Task: estimate the r²SCAN+rVV10 result for SrInAs (space group Pnma).
Answer: resistivity–mean free path product along the worst axis 160 ×10⁻¹⁶ Ω m²